Calculated properties

## TiAg intermetallic in P4/mmm, no. 123
OFR2 results
DOS within ~0.2 eV of EF: 1.297 states/eV per atom
Fermi-surface average of vF: 3.704 10⁵ m/s

## BaPdPbSi2 in I4mm, on the lattice of BaPdGeSi2
HSE06 results
DOS within ~0.2 eV of EF: 0.268 states/eV per atom

## AuLi2Zn in F-43m
r2SCAN results
DOS within ~0.2 eV of EF: 0.312 states/eV per atom
Fermi-surface average of vF: 9.715 10⁵ m/s
intraband plasma frequency ωp (isotropic average): 7.624 eV
orientationally averaged ρλ figure of merit: 8.928 10⁻¹⁶ Ω m²

## Ag3Ga in Pm-3m, +1.6% biaxial strain in the (111) plane, other dimensions held
r2SCAN results
DOS within ~0.2 eV of EF: 0.309 states/eV per atom
Fermi-surface average of vF: 11.74 10⁵ m/s
strain energy: 5.748 meV per atom
mean in-plane stress (negative in compression): 3.124 GPa

## Au3In in I4/mmm
HSE06 results
DOS within ~0.2 eV of EF: 0.277 states/eV per atom

## V5Al intermetallic in Cmmm, no. 65, keeping the Nb5Al lattice
vdW-DF-cx results
DOS within ~0.2 eV of EF: 1.402 states/eV per atom

## calcium platinum gold phosphide (Ca2PtAuP2) in P-6m2, no. 187, +4.5% biaxial strain in (001), no Poisson relaxation
LAK results
DOS within ~0.2 eV of EF: 0.240 states/eV per atom

## WPd3 intermetallic in I4/mmm, no. 139
LDA (VWN) results
DOS within ~0.2 eV of EF: 0.670 states/eV per atom
Fermi-surface average of vF: 3.847 10⁵ m/s

## Ta3In intermetallic in P6_3/mmc, no. 194
HSE03 results
DOS within ~0.2 eV of EF: 1.009 states/eV per atom

## RhRu intermetallic in Pm-3m, no. 221
HSE06 results
DOS within ~0.2 eV of EF: 0.608 states/eV per atom
spin polarization near the Fermi level: -72.12 %
maximum atom-resolved spin moment: 2.613 μ_B

## Zr2N2Te in P6_3/mmc, no. 194
r2SCAN-L results
DOS within ~0.2 eV of EF: 0.091 states/eV per atom

## Ba2CuZnGe2 in P-6m2
optB88-vdW results
DOS within ~0.2 eV of EF: 0.530 states/eV per atom

## Y4TiAl5 intermetallic in P4/mmm, no. 123
HSE06 results
DOS within ~0.2 eV of EF: 0.247 states/eV per atom
spin polarization near the Fermi level: -16.97 %
maximum atom-resolved spin moment: 1.188 μ_B

## CoAuSn4 intermetallic in P4/mmm, no. 123
r2SCAN results
DOS within ~0.2 eV of EF: 0.436 states/eV per atom

## RuPt2RhAl2 in P-4m2
mBEEF results
DOS within ~0.2 eV of EF: 1.006 states/eV per atom

## hafnium telluride (Hf3Te2) in I4/mmm, no. 139, uniaxially strained by +4.5% along [100]
r2SCAN+rVV10 results
DOS within ~0.2 eV of EF: 0.430 states/eV per atom
strain energy: 15.06 meV per atom
uniaxial stress σ (positive in tension): 4.626 GPa